DFT results

[TPSS] VTiSiGe [Cm, no. 8]: calculated E_gap = 0.00 eV